B3As2N (space group Cmc21) / GGA-PBEsol / bulk modulus 187 GPa
CdZn4S4Se (space group R3m) / PET-OMAD-S (machine-learned potential) / bulk modulus 68 GPa
ordered Sn0.5Si0.5O2 (space group No. 47) / r²SCAN / bulk modulus 247 GPa
Cs3RbBr2I2 (space group R-3m) / PET-MAD-S 1.6 (machine-learned potential) / bulk modulus 10 GPa
HfTi5N6 (space group C2/m) / MACE-MPA-0 (machine-learned potential) / bulk modulus 246 GPa
Al8P4Sb3As (space group R3m) / PET-MAD-S 1.6 (machine-learned potential) / bulk modulus 64 GPa
PbSnSe2 (space group No. 123) / GGA-PBEsol / bulk modulus 56 GPa
TiHfSiGeO8 (space group No. 119) / GGA-PBE / bulk modulus 209 GPa
Sr2NF (space group No. 166) / SevenNet-l3i5+D3(BJ) (machine-learned potential) / bulk modulus 53 GPa
ordered AlAs0.5Sb0.5 (space group No. 160) / MACE-MPA-0 (machine-learned potential) / bulk modulus 61 GPa
CaBaLi2H6 (space group No. 225) / GGA-PBEsol / bulk modulus 46 GPa
Al3CuCoRu (space group No. 38) / PET-OMat-S (machine-learned potential) / bulk modulus 159 GPa
NiPtCo (space group No. 10) / PET-OMat-S (machine-learned potential) / bulk modulus 197 GPa
HfThSi2O8 (space group I-4m2) / GGA-PBEsol / bulk modulus 197 GPa
Ca4PAsI2 (space group No. 12) / PET-MAD-S 1.6 (machine-learned potential) / bulk modulus 34 GPa
AgIrLa2Sb2 (space group No. 160) / MACE-MPA-0 (machine-learned potential) / bulk modulus 66 GPa